Computed values

1. Zr2VS4Te2 (space group Cm), +3% shear strain between [010] and [001]: HSE06+D3(BJ) net magnetic moment 0.20 μB/atom
2. Ag2ZnSiS4 (space group Pc), +1.5% uniaxial strain along [010]: HSE06 theoretical smallest direct gap 3.086 eV, hole mass (harmonic mean over directions) 0.866 m_e, energy relative to the unstrained cell 1.052 meV/atom, uniaxial stress, positive in tension 0.910 GPa; vs expt.: unstrained Ag2ZnSiS4 (Pc): optical gap 3.28 eV
3. W4Mo3 (space group R-3m), +2.4% biaxial strain in the (0001) plane, other dimensions held: PET-MAD-S 1.6 (machine-learned potential) energy relative to the unstrained cell 27.89 meV/atom, mean in-plane stress, positive in tension 11.21 GPa
4. Sc3AlSe3S3 (space group R3): MACE-MPA-0 (machine-learned potential) (remark: without LO-TO splitting) highest zone-center phonon frequency 295 cm-1
5. ZrW2MoC4 (space group C2/m): MACE-MPA-0 (machine-learned potential) shear modulus (Hill average) 143.0 GPa, Young's modulus (Hill average) 367.1 GPa, Poisson's ratio (Hill average) 0.284, longitudinal speed of sound in a polycrystal 6.468 km/s, transverse speed of sound in a polycrystal 3.554 km/s, elastic Debye temperature 529.5 K
6. CaBi2ZrO6 (space group R3): PBEsol median energy of the optical transitions 5.952 eV
7. C10H8BrN3O2 (space group P21/m), +2% biaxial strain in the (001) plane: rVV10 energy relative to the unstrained cell 0.825 meV/atom, mean in-plane stress, positive in tension 0.573 GPa
8. K2ScAlF4Cl4 (space group I4/mmm): LDA (remark: doubtful: it includes the strain energy of another functional's geometry) formation energy -3.08 eV/atom
9. Be4OsGe (space group F-43m), on the lattice of Be4FeGe: PBEsol Poisson's ratio (Hill average) 0.322, longitudinal speed of sound in a polycrystal 6.643 km/s, transverse speed of sound in a polycrystal 3.401 km/s, elastic Debye temperature 551.7 K
10. bismuthinite (Bi2S3) (space group Pnma), +3% biaxial strain in the (100) plane: PBEsol+D3(BJ) theoretical smallest direct gap 1.331 eV; vs expt.: Bi2S3 (Pnma): smallest direct gap 1.7 eV (electrodeposited film)
11. Ru5Ni (space group Cmmm): HSEsol theoretical band gap 0.00 eV
12. Sc3Rh2Pt (space group P4/mmm), -2% biaxial strain in the (001) plane: r2SCAN+SOC theoretical band gap 0.00 eV
13. SbI3Cl8 (space group P-1): r2SCAN+D3(BJ) (remark: doubtful) hole mass (harmonic mean over directions) 3.389 m_e
14. Fe6CSi2 (space group P-62m), spins ferromagnetic: HSE06 density of states within about 0.2 eV of the Fermi level 0.210 states/eV per atom, spin polarisation near the Fermi level 31.72 %, largest spin moment on one atom 2.726 μB
15. Hf3Ti2Se9Te (space group P3m1): r2SCAN+rVV10 density of states within about 0.4 eV of the Fermi level 0.208 states/eV per atom
16. CrFe5Ni (space group R3m): r2SCAN (remark: doubtful) density of states within about 0.2 eV of the Fermi level 0.962 states/eV per atom, spin polarisation near the Fermi level -43.88 %, largest spin moment on one atom 2.986 μB
17. La2PtAuGa4Al8 (space group I4/mmm): HSE06 lowest optical phonon at the zone centre (negative if imaginary) 64.07 cm⁻¹
18. K3InH2F4 (space group C2/m): HSE06 theoretical band gap 6.54 eV
19. Co5Ru2 (space group C2/m): r2SCAN density of states within about 0.2 eV of the Fermi level 0.983 states/eV per atom, spin polarisation near the Fermi level -18.41 %, largest spin moment on one atom 1.832 μB
20. Ge2H6O2S (space group Cmcm), -0.75% uniaxial strain along [010]: PBEsol+D3(BJ) mean electron effective mass 0.77 m_e
21. ZrS3 (space group Cmcm), +1% uniaxial strain along [001]: rev-vdW-DF2 volume 21.2 Å³/atom
22. BaScGa2O6 (space group R-3): MACE-MPA-0 (machine-learned potential) volume 15.8 Å³/atom
23. Fe5Pt4Pd (space group Pmmm), at 8 GPa: SevenNet-0 (machine-learned potential) volume 13.3 Å³/atom
24. PtCo3B2 (space group Fmm2), on the lattice of NiCo3B2: PBEsol+DMFT theoretical band gap 0.00 eV
25. Cu2AuSn (space group P4/mmm): PET-OMat-S (machine-learned potential) volume 16.2 Å³/atom
26. AlB2-type HfB2 (space group P6/mmm), +3% uniaxial strain along [0001]: LDA density of states within about 0.2 eV of the Fermi level 0.098 states/eV per atom, energy relative to the unstrained cell 11.14 meV/atom, uniaxial stress, positive in tension 12.62 GPa
27. Sr2PdPtAu2Al4 (space group Amm2): HSE06 density of states within about 0.2 eV of the Fermi level 0.436 states/eV per atom
28. Li3N (space group P6/mmm), +2.4% biaxial strain in the (0001) plane, other dimensions held: PBEsol hole mass (harmonic mean over directions) 1.350 m_e, energy relative to the unstrained cell 4.820 meV/atom, mean in-plane stress, positive in tension 3.376 GPa
29. ZrTiFe2Ir2Ga2 (space group P-4m2): optB86b-vdW theoretical band gap 0.00 eV
30. AuAg4CuSn4 (space group Pm), +1% biaxial strain in the (100) plane: PBEsol longest distance from Ag to its first shell of neighbours 3.499 Å, strain normal to the (100) plane -1.517 %
31. K3SF (space group Pm-3m): SevenNet-l3i5 (machine-learned potential) volume 25.5 Å³/atom
32. Dy2Pd3ZnSi4 (space group P-4m2): r2SCAN theoretical band gap 0.00 eV